Computed values

Within WC, the Hf-Ru-Ni compound Hf3Ru2Ni (space group P4/mmm) (remark: doubtful: it includes the strain energy of another functional's geometry) is found to have a formation energy per atom of -0.63 eV/atom.
Within RPA@r²SCAN, CTiV (space group P3m1) ((1,1) superlattice) (remark: doubtful: it includes the strain energy of another functional's geometry) is found to have a formation energy per atom of -0.53 eV/atom.
Within PET-OMat-S (machine-learned potential), the Sc-Hf-Zr-Ru compound Sc3Hf2ZrRu6 (space group Immm) is found to have a formation energy per atom of -0.68 eV/atom.
PbSn3Te3Se (space group Amm2) was studied in PET-OMAD-S (machine-learned potential), where its formation energy per atom equals -0.34 eV/atom.
the strontium gold platinum silicide SrAuPtSi2 (space group I-4m2) was studied in DFT-PBEsol, where its formation energy per atom equals -0.70 eV/atom.
In4PAsSb2 (space group R3m) was studied in DFT-PBEsol, where its formation energy per atom equals -0.09 eV/atom.
Within PET-OMAD-S (machine-learned potential), TaRu2Si (space group P4/mmm) is found to have a formation energy per atom of -0.57 eV/atom.
TiSi3C4 (space group R3m) was studied in DFT-HSE06, where its formation energy per atom equals -0.23 eV/atom.
Sb4Se4I3Cl (space group Cm) was studied in rVV10, where its formation energy per atom equals -0.51 eV/atom.
Within DFT (LDA), the strontium calcium lead telluride Sr2CaPbTe4 (space group P2/m) (remark: doubtful: it includes the strain energy of another functional's geometry) is found to have a formation energy per atom of -1.36 eV/atom.
B5P2As2Sb (space group R3m) was studied in DFT (LDA), where its formation energy per atom equals -0.04 eV/atom.
Within r²SCAN+D3(BJ), ordered Cd0.4Zn0.6Te (space group I-4m2) is found to have a formation energy per atom of -0.52 eV/atom.
Within DFT-HSE06, the hafnium zirconium vanadium nitride Hf3ZrV2N6 (space group P-6m2) (remark: doubtful: it includes the strain energy of another functional's geometry) is found to have a formation energy per atom of -1.39 eV/atom.
Within PET-OMAD-S (machine-learned potential), Ti3AlCN MAX phase (space group P-3m1) is found to have a formation energy per atom of -1.18 eV/atom.
Within DFT-PBEsol, K2CdSnCl6 (space group R-3) is found to have a formation energy per atom of -1.47 eV/atom.
Within RPA@r²SCAN, the Zr-Ga compound ZrGa2 (space group P6/mmm) is found to have a formation energy per atom of -0.54 eV/atom.
MgDyAlPb2 (space group P3m1) was studied in DFT-PBEsol, where its formation energy per atom equals -0.20 eV/atom.
the lanthanum scandium gallium nitride LaSc2Ga2N5 (space group R-3m) was studied in PET-OMAD-S (machine-learned potential), where its formation energy per atom equals -1.05 eV/atom.
the Ba-Pt-In compound BaPt2In2 (space group I4/mmm) was studied in AM05, where its formation energy per atom equals -0.62 eV/atom.
Within MS2, the Sc-W-V compound ScWV4 (space group F-43m) (remark: doubtful: it includes the strain energy of another functional's geometry) is found to have a formation energy per atom of 0.16 eV/atom.
VNi2Al (space group Fm-3m) was studied in DFT-HSE06 (remark: doubtful: it includes the strain energy of another functional's geometry), where its formation energy per atom equals -0.41 eV/atom.
Within PET-OMAD-S (machine-learned potential), Cd2Be3S3Se2 (space group Imm2) is found to have a formation energy per atom of -0.76 eV/atom.
ordered Hg0.75Cd0.25S (space group P-43m) was studied in rSCAN (remark: doubtful: it includes the strain energy of another functional's geometry), where its formation energy per atom equals -0.35 eV/atom.
K2ZrRuO6 (space group Fm-3m) was studied in DFT-PBEsol, where its formation energy per atom equals -1.99 eV/atom.